First-principles data

DFT-PBEsol gives the (001) surface of ZrWSi (Pnma) a work function φ of 4.21 eV.
DFT-r2SCAN predicts that the Bi₄Cu₃LiO₃₂W₈(11̄0) surface (P1̄, No. 2) has a γ_surf of 0.58 J m⁻².
r2SCAN+rVV10 predicts that W18Se35S (P3m1) has a shear modulus of 38 GPa and an E of 92 GPa.
the study of adsorption in HSE06+D4 (starting from r2SCAN's structures) predicts that the AsPdSe(100) surface (P2₁3, No. 198) has an OH adsorption energy (HSE06+D4) of 0.12 eV, an oxygen adsorption energy E_ads at the HSE06-D4 level of 1.53 eV and a HSE06+D4 adsorption energy difference ΔE_O* − ΔE_OH* of 1.40 eV.